Calculated properties

| Formula | Space group | System | measured | Functional | Ionisation energy [eV] |
|---|---|---|---|---|---|
| LaNb₃O₉ | C2/m, #12 | (110)-oriented surface, terminated by 2 O (out of NbO₂), with Nb (out of NbO₂) and O beneath, from the bulk band edges | - | r2SCAN meta-GGA | 8.45 |
| ramsdellite titanium dioxide | - | (100)-oriented surface, O-terminated, with Ti beneath, from the bulk band edges | TiO2 (anatase, I41/amd): ionisation energy 7.3 eV (valence band maximum relative to vacuum) | r2SCAN meta-GGA | 8.20 |
| Cd₂BeO₃ | Cmc2₁, #36 | (110)-oriented surface, O-terminated, with CdBeO beneath, from the bulk band edges | - | HSE06 hybrid DFT | 6.98 |
| ordered Sr₀.₅Ca₀.₅O₂ | C2/m, #12 | (001)-oriented surface, O-terminated, with Sr beneath, from the bulk band edges | - | HSE06 hybrid DFT | 5.12 |
| ZnMo₂O₄ | Fd3̄m, #227 | (100)-oriented surface, Mo₂O₄-terminated, with Zn beneath, from the bulk band edges | - | r²SCAN+U | 4.48 |
| CuBC4N4 | P-43m | (211) surface, ending in 2 N over 2 C (out of 3 C), CuBCN and 2 N, from the bulk band edges | - | HSE06 hybrid DFT | 8.46 |
| Cu₃NbSeS₃ | R3m, #160 | (101̄1)-oriented surface, terminated by half a layer of Cu, with 2 S beneath, from the bulk band edges | - | HSE06 hybrid DFT | 5.21 |
| Cd2SeS | P3m1 | (10-10) surface, ending in CdS over CdSe, from the bulk band edges | - | HSE06 hybrid DFT | 6.31 |
| SrGe₇P₁₂ | R3̄, #148 | (101̄1)-oriented surface, Sr-terminated, with Ge beneath, from the bulk band edges | - | HSE06 hybrid DFT | 3.95 |
| LiSbF₆ (lithium hexafluoroantimonate) | R3̄, #148 | (011̄2)-oriented surface, F-terminated, with 2 F beneath, from the bulk band edges | - | r2SCAN meta-GGA | 11.22 |
| ordered Hf₀.₅Zr₀.₅O₂ | P4/nbm, #125 | (100)-oriented surface, terminated by 2 O, with HfZr beneath, from the bulk band edges | - | r2SCAN meta-GGA | 8.24 |
| Ba₂MnO₃ | C2/c, #15 | (001)-oriented surface, O-terminated, with Ba beneath, from the bulk band edges | - | HSE06 hybrid DFT | 4.09 |
| Mg₆Ge₂Si | Immm, #71 | (001)-oriented surface, Mg₂Ge-terminated, with Mg₂Si beneath, from the bulk band edges | - | r2SCAN meta-GGA | 4.03 |
| BaSrHfSnO6 | F-43m | (100) surface, ending in HfSnO4 over BaSrO2, from the bulk band edges | - | r2SCAN meta-GGA | 5.76 |
| CdI2-type vanadium diiodide | P3̄m1, #164 | (011̄3)-oriented surface, I-terminated, with V beneath, from the bulk band edges | - | HSE06 hybrid DFT | 5.99 |
| Nb₂Ru₃Ge₂ | R3m, #160 | (101̄1)-oriented surface, terminated by half a layer of Ge, with Nb beneath, from the bulk band edges | - | r2SCAN meta-GGA | 3.94 |
| CsOH·2H₂O | Pca2₁, #29 | (010)-oriented surface, O-terminated, with H beneath, from the bulk band edges | - | r2SCAN meta-GGA | 5.97 |
| Hf₃SiO₈ | P4̄3m, #215 | (100)-oriented surface, terminated by 2 O, with HfSi beneath, from the bulk band edges | - | HSE06 hybrid DFT | 8.79 |
| Cu₃PSe₄ (copper selenophosphate) | I4̄2m, #121 | (001)-oriented surface, terminated by half a layer of Cu, with 2 Se beneath, from the bulk band edges | - | HSE06 hybrid DFT | 5.00 |
| CaCuSi4O10 | P4/ncc | (001) surface, ending in half a plane of Ca over CuO4, from the bulk band edges | - | r2SCAN meta-GGA | 4.75 |
| dolomite-type SrSn(BO₃)₂ | R3̄, #148 | (101̄4)-oriented surface, O-terminated, with O and B beneath, from the bulk band edges | - | HSE06 hybrid DFT | 7.86 |
| SnMoF₅ | C2/c, #15 | (110)-oriented surface, Sn-terminated, with 2 F beneath, from the bulk band edges | - | HSE06 hybrid DFT | 5.52 |
| 2H-AuAlO₂ | - | (101̄1)-oriented surface, terminated by O (out of AuO), with Al beneath, from the bulk band edges | - | HSE06 hybrid DFT | 7.21 |
| BaMn3(PO4)3 | Imma | (110) surface, ending in half a plane of Mn over O, from the bulk band edges | - | r2SCAN meta-GGA | 5.11 |